Computed values

* Ba-Ir-Ni-Zn compound BaIrNiZn (R3m), (11-20)-oriented surface, slab thickness = 4.3 Å: r2SCAN+rVV10 density of states N(E) averaged over approximately E_F ± 0.2 eV 0.653 states/eV per atom